With DFT-r2SCAN, we obtain for orthorhombic MgTcB4 (space group Immm, no. 71) an energy above competing phases of 46 meV/atom.